{"compound": "Si", "space_group": "Fd-3m, no. 227", "system": "strained along the (110) plane normal, no lateral cell relaxation", "method": "RPBE", "Cauchy stress at 18% tensile strain [GPa]": 18.8, "Cauchy stress at 21% tensile strain [GPa]": 19.7, "Cauchy stress at 24% tensile strain [GPa]": 20.2, "Cauchy stress at 27% tensile strain [GPa]": 20.1, "Cauchy stress at 30% tensile strain [GPa]": 19.8, "Cauchy stress at 33% tensile strain [GPa]": 19.2}